Computed values

formula & space group & case & theory & remark & E_f [eV] \\
\hline
Ga3AlN3As & P3m1 & neutral vacant Ga site (next to 4 N), 32-atom host supercell, chemical potentials taken from the elemental phases & DFT-LDA & doubtful: it includes the strain energy of another functional's geometry & 1.79 \\
Pb4SnS4Te & Cm & neutral native Te interstitial, 30-atom host supercell, chemical potentials taken from the elemental phases & GGA-PBEsol & - & 2.42 \\
NbMoS4 & P-6m2 & neutral vacant S site (next to 3 Nb), 24-atom host supercell, chemical potentials taken from the elemental phases & DFT-LDA & doubtful: it includes the strain energy of another functional's geometry & 2.71 \\
LiBr & I4/mmm & neutral vacant Li site, in-plane strain: +2% biaxial, plane: (001), cell size: 32 atoms, μ_Br at the Br-rich limit & GGA-PBE & - & 0.75 \\
GaSc5N6 & P-6m2 & neutral vacant Sc site (site 2 of 3), 36-atom host supercell, chemical potentials taken from the elemental phases & PET-OMat-S (machine-learned potential) & - & 9.37 \\
InAlS3 & P6_3/mmc & neutral vacant S site (3-fold site), 30-atom host supercell, chemical potentials taken from the elemental phases & MACE-MPA-0 (machine-learned potential) & - & 3.14 \\
LaIrSi3 & I4mm & neutral vacant La site, 25-atom host supercell, chemical potentials taken from the elemental phases & vdW-DF-cx & doubtful: it includes the strain energy of another functional's geometry & 4.90 \\
Ti2CS & P63/mmc & neutral C interstitial, 32-atom cell, from the pure elements & SCAN & doubtful: it includes the strain energy of another functional's geometry & 3.50 \\
WMoS2Te2 & P3m1 & neutral vacant S site (next to 3 W), 24-atom host supercell, chemical potentials taken from the elemental phases & DFT-LDA & doubtful: it includes the strain energy of another functional's geometry & 3.96 \\
ScAg2Al & Fm-3m & neutral vacant Al site, 32-atom host supercell, chemical potentials taken from the elemental phases & PET-MAD-S 1.6 (machine-learned potential) & - & 2.00 \\
InGa3Al2N6 & P3m1 & neutral vacant Al site (site 1 of 2), 36-atom host supercell, chemical potentials taken from the elemental phases & GGA-PBE & - & 8.32 \\
Hf3ZrCN3 & Pmm2 & neutral Zr vacancy, 32-atom cell, from the pure elements & MACE-MPA-0 (machine-learned potential) & - & 3.58 \\